1. SmTiCo11 (space group Imm2): DFT (r2SCAN) modulus of elasticity in shear 70 GPa, Young's modulus E 185 GPa
2. Mg3Nb6O11 (space group P-3m1): r2SCAN+rVV10 formation energy from the elements -2.73 eV/atom
3. Ti2TaMo2 (space group R-3m), (11-20) surface: DFT (r2SCAN) (remark: on (11−20), O next to Ta and Ti, H to Mo, Ta and Ti) dissociative chemisorption energy of H2O with fragments on neighbouring sites at the r²SCAN level -3.52 eV
4. Gd3LuTa12O36 (100) surface (space group Cm): DFT (r2SCAN) surface energy per unit area 1.22 J/m^2
5. Tm2(CN2)3 (space group C2/m), (100) surface: r2SCAN+rVV10 surface energy per unit area 0.65 J/m^2
6. Ge2As2Te5 (space group P-3m1): r2SCAN+rVV10 modulus of elasticity in shear 29 GPa, Young's modulus E 70 GPa
7. CdGaSbTe (space group R3m): r2SCANh formation energy from the elements -0.40 eV/atom
8. tetragonal perovskite strontium hafnium oxide: DD-RSH-CAM with spin-orbit coupling theoretical difference between the lowest direct and fundamental band gaps (E_dir − Eg) in DD-RSH-CAM 0.06 eV
9. AlV2O4 (001) surface (space group Fd-3m): DFT (r2SCAN) workfunction 4.13 eV
10. UO2(C3H12N2)(SO4)2·H2O (space group P2/c): r2SCAN+rVV10 formation energy from the elements -1.11 eV/atom
11. MnIr2Zn (space group Fm-3m): DFT (r2SCAN) rms Fermi velocity 4.09 10⁵ m/s, plasma frequency for light polarized along a 4.13 eV, intraband plasma frequency for b-axis polarisation 4.13 eV, unscreened plasma frequency along c 4.13 eV
12. KGdZnTe3 (space group Cmcm): hybrid DFT (HSE06) theoretical band-gap energy 2.15 eV
13. CrTi2O6 (space group P-31m): DFT (PBEsol) crystallographic density Dx 4.63 g/cm^3, formation energy with respect to competing phases 137 meV per atom, Fermi-level density of states 0.20 per eV per atom
14. CaPd2As (space group Pnma): DFT (PBEsol) bulk modulus K 107 GPa
15. Sc2Pd2In (space group P42/mnm): DFT (r2SCAN) crystallographic density Dx 7.31 g/cm^3, formation energy with respect to competing phases -15 meV per atom, cohesive energy 4.60 eV/atom, Fermi-level density of states 0.48 per eV per atom
16. cubic perovskite strontium metasilicate, Fe(Si) defect: the study of a defect (r2SCAN, against HSE06's band edges) defect formation energy E_f (EF at midgap, most favorable chemical potentials) -1.63 eV
17. Na2Se2O7 (space group P-1): the study of doping limits (r2SCAN, against HSE06's band edges) p-type pinning energy relative to the VBM 1.25 eV
18. Zn16Ga8AsO16N7 (space group Pm): B3LYP theoretical band gap with SOC 2.06 eV, crystallographic density Dx 5.62 g/cm^3, formation energy with respect to competing phases 57 meV per atom
19. ZrReP (space group Pnma): DFT (r2SCAN) net spin moment 0.00 μB/atom
20. Ni3Si2 (space group Cmcm): DFT (PBEsol) crystallographic density Dx 6.96 g/cm^3, formation energy with respect to competing phases 3 meV per atom, Fermi-level density of states 0.31 per eV per atom [experiment: Ni3Si2 (orthorhombic, Cmc21): density 6.71 g/cm³ (calculated from X-ray lattice constants)]
21. Sc2CSb (space group P63/mmc): DFT (r2SCAN) crystallographic density Dx 5.16 g/cm^3, formation energy with respect to competing phases 5 meV per atom, cohesive energy 5.43 eV/atom, Fermi-level density of states 0.27 per eV per atom
22. Ta2V3Ge (space group P63/mmc), (11-23) surface: DFT (r2SCAN) surface energy per unit area 2.75 J/m^2
23. Ag2HgF5 (space group C2/c): DFT (r2SCAN) formation energy from the elements -1.37 eV/atom
24. Ca7LaF16 (100) surface (space group Fm-3m): DFT (r2SCAN) surface energy per unit area 0.62 J/m^2